AuO2 (Cmcm), +1.5% biaxial strain in the (001) plane
functional: LDA
remark: doubtful: it relaxed to a cell whose proportions differ from the given one's by over 8%
energy difference ΔE with respect to the unstrained lattice: 4.414 meV per atom
direction-averaged in-plane stress σip (positive for tension): 4.007 GPa

ilmenite-type ZnTiO3 (R-3), +2.4% biaxial strain in the (11-20) plane, other dimensions held
functional: PBEsol
energy difference ΔE with respect to the unstrained lattice: 13.05 meV per atom
direction-averaged in-plane stress σip (positive for tension): 8.793 GPa

Mg2CdZn3O6 (Pmmm), -0.8% biaxial strain in the (001) plane
functional: r2SCAN
energy difference ΔE with respect to the unstrained lattice: 1.438 meV per atom
direction-averaged in-plane stress σip (positive for tension): -2.721 GPa

zinc-blende CdTe (F-43m), +1.2% uniaxial strain along [001]
functional: rSCAN
energy difference ΔE with respect to the unstrained lattice: 0.352 meV per atom
uniaxial stress (tension positive): 0.296 GPa

In3Ga2N5 (Cm, no. 8), [010] axis strained by +1.5%, remaining dimensions unchanged
functional: PBEsol
energy difference ΔE with respect to the unstrained lattice: 2.345 meV per atom
uniaxial stress (tension positive): 3.793 GPa

La4BiSb3 (Pm-3m), -2.25% uniaxial strain along [001], other dimensions held
functional: SevenNet-0 (machine-learned potential)
energy difference ΔE with respect to the unstrained lattice: 6.692 meV per atom
uniaxial stress (tension positive): -2.782 GPa

cubic ZnSe, under biaxial strain of -4.5% in the (001) plane, other dimensions fixed
functional: PBE
energy difference ΔE with respect to the unstrained lattice: 42.85 meV per atom
direction-averaged in-plane stress σip (positive for tension): -6.965 GPa

cubic ZnS, (001) biaxial strain, ε = +1.5%
functional: BLYP
energy difference ΔE with respect to the unstrained lattice: 2.191 meV per atom
direction-averaged in-plane stress σip (positive for tension): 1.232 GPa